DFT results

HSE06 predicts that W₃Re₂Ta₂ (Cm, No. 8) has a formation enthalpy of -0.2 eV/atom.
PET-OMat-S (machine-learned potential) gives Ti₄Hf₃C₂N₅ (R3m, No. 160) a formation enthalpy of -1.6 eV/atom.
PET-OMat-S+D3(BJ) (machine-learned potential) gives ordered Ba₀.₅Sr₀.₅LaCuS₃ (Amm2, No. 38) a formation enthalpy of -1.8 eV/atom.
PBEsol gives CuPtCeLaMg₄ (Amm2, No. 38) a formation enthalpy of -0.4 eV/atom.
PBEsol predicts that In₄Rh₂IrBa (R3̄m, No. 166) has a formation enthalpy of -0.3 eV/atom.
r²SCAN+D3(BJ) predicts that a two-dimensional (2D) nanosheet of MoCu₂Cl₆ (R3̄, No. 148) (1 ML) has a formation enthalpy of -0.8 eV/atom.
PBEsol predicts that Ba8Pd4Te3S (C2/m) has a formation enthalpy of -1.0 eV/atom.
PBEsol predicts that ZrAuInTe₃ (Cmcm, No. 63) has a formation enthalpy of -0.5 eV/atom.
WC gives Cu₂AgInCo (Cmcm, No. 63) (remark: doubtful: it includes the strain energy of another functional's geometry) a formation enthalpy of 0.1 eV/atom.
MACE-MPA-0 (machine-learned potential) predicts that SrLa2 (I4/mmm) has a formation enthalpy of 0.1 eV/atom.
rev-vdW-DF2 gives ordered W₀.₆Mo₀.₄S₁.₂Se₀.₈ (Cm, No. 8) (remark: doubtful: it includes the strain energy of another functional's geometry) a formation enthalpy of -0.8 eV/atom.
vdW-DF2 predicts that CuFeCoSnGe (Pmma) has a formation enthalpy of 0.1 eV/atom.
r2SCAN predicts that Ta2Nb2Mn (I4/mmm) has a formation enthalpy of 0.0 eV/atom.
r2SCAN predicts that ordered LiIn₀.₅Ga₀.₅S₂ (I4̄, No. 82) has a formation enthalpy of -1.2 eV/atom.
r2SCAN gives Al₃Mn₃SiGe₂ (Fmm2, No. 42) a formation enthalpy of -0.1 eV/atom.
PET-MAD-S 1.6 (machine-learned potential) predicts that Al₃GaIn₃N₇ (Cm, No. 8) has a formation enthalpy of -0.8 eV/atom.
HSE06 predicts that Cu₅Pt₇ (P4mm, No. 99) (remark: doubtful: it includes the strain energy of another functional's geometry) has a formation enthalpy of -0.1 eV/atom.
mBEEF gives Al₂Ru₃Ta (P4/mmm, No. 123) (remark: doubtful: it includes the strain energy of another functional's geometry) a formation enthalpy of -0.8 eV/atom.
rVV10 gives WNbSe₄ (Pmma, No. 51) a formation enthalpy of -0.6 eV/atom.
HSE06 predicts that Ir₃Ca₅O₁₂ (P6̄2m, No. 189) has a formation enthalpy of -1.9 eV/atom.
mBEEF gives PbTi2O5 (Pmmn) (remark: doubtful: it includes the strain energy of another functional's geometry) a formation enthalpy of -2.8 eV/atom.
PBEsol gives ZnMg₂N₂ (I4/mmm, No. 139) a formation enthalpy of -0.5 eV/atom.
r2SCAN gives CuAl2-type FeGe₂ a formation enthalpy of 0.1 eV/atom.
r2SCAN gives CdScAl₂ (I4/mmm, No. 139) a formation enthalpy of -0.3 eV/atom.
PBEsol+D3(BJ) gives ordered Ba₀.₅Sr₀.₅Se₀.₂₅Te₀.₇₅ (Cmmm, No. 65) a formation enthalpy of -1.8 eV/atom.
HSE06 gives InGaS2Se (Cm) a formation enthalpy of -0.7 eV/atom.
MACE-MPA-0 (machine-learned potential) gives Al₃Ni₂Pt (P3̄m1, No. 164) a formation enthalpy of -0.8 eV/atom.
HSE06 predicts that W2Sn2Te5S3 (P1) (remark: doubtful: it includes the strain energy of another functional's geometry) has a formation enthalpy of 0.0 eV/atom.
r²SCAN+D3(BJ)+SOC gives GaIn₂TeSe₂ (Cm, No. 8) (remark: doubtful: it includes the strain energy of another functional's geometry) a formation enthalpy of -0.6 eV/atom.
r²SCAN+rVV10 predicts that V₂Sn₂PtSe₁₀ (Cm, No. 8) has a formation enthalpy of -0.5 eV/atom.
vdW-DF-cx predicts that CoTiAs (Pnma, No. 62) (remark: doubtful: it includes the strain energy of another functional's geometry) has a formation enthalpy of -0.8 eV/atom.
r2SCAN gives V4GaGeC2 (P-6m2) a formation enthalpy of -0.6 eV/atom.